1. HfCl3(NCO)⁻(g) → HfCl3(g) + NCO⁻(g): ωB97M-V//ωB97X-D3(BJ) (remark: not checked against measurements) dissociation energy at 0 K 3.13 eV
2. removal of one neutral bromine atom from gaseous TeBr2⁻ to leave TeBr⁻: ωB97M-V//ωB97X-D3(BJ) (remark: not checked against measurements) dissociation energy at 0 K 2.32 eV
3. gas-phase dissociation ZnEt(NMe2)⁺ → Zn(NMe2)⁺ + C2H5: ωB97M-V//ωB97X-D3(BJ) (remark: not checked against measurements; a structure keeps a stray imaginary mode) dissociation energy at 0 K 2.98 eV
4. removal of one neutral fluorine atom from gaseous CH3CF2⁻ to leave CH3CF⁻, parent molecule: 1,1-difluoroethyl radical: ωB97M-V//ωB97X-D3(BJ) (remark: not checked against measurements) dissociation energy at 0 K 5.14 eV
5. gas-phase dissociation SiCl3(acac)⁺ (in loosely held pieces) → SiCl2(acac) + Cl⁺, acac: acetylacetonato: ωB97M-V//ωB97X-D3(BJ) (remark: not checked against measurements) dissociation energy at 0 K 7.13 eV
6. gas-phase dissociation Al(NMe2)⁺ → Al + NMe2⁺: ωB97M-V//ωB97X-D3(BJ) (remark: not checked against measurements; a ground state's spin is unsure; the ion is taken intact, though it has a lower isomer) dissociation energy at 0 K 4.92 eV
7. gas-phase dissociation HfMeCl2⁻ → HfMeCl⁻ + Cl: ωB97M-V//ωB97X-D3(BJ) (remark: not checked against measurements) dissociation energy at 0 K 5.45 eV
8. F⁺ elimination from InHFCl⁺ in vacuum to yield InHCl: ωB97M-V//ωB97X-D3(BJ) (remark: not checked against measurements) dissociation energy at 0 K 11.27 eV
9. removal of one neutral fluorine atom from gaseous IrFCl⁻ to leave IrCl⁻: ωB97M-V//ωB97X-D3(BJ) (remark: not checked against measurements; a ground state's spin is unsure) dissociation energy at 0 K 5.64 eV
10. gas-phase dissociation AuMe2(PMe3)⁺ → AuMe(PMe3)⁺ + CH3: ωB97M-V//ωB97X-D3(BJ) (remark: not checked against measurements) dissociation energy at 0 K 2.10 eV
11. SnH(AsH3)⁺ + H dissociation pathway of isolated SnH2(AsH3)⁺: ωB97M-V//ωB97X-D3(BJ) (remark: not checked against measurements) dissociation energy at 0 K 1.59 eV
12. gas-phase dissociation SiH2(NMe2)2⁺ → SiH2(NMe2) + NMe2⁺: ωB97M-V//ωB97X-D3(BJ) (remark: not checked against measurements; a ground state's spin is unsure; the ion is taken intact, though it has a lower isomer) dissociation energy at 0 K 5.12 eV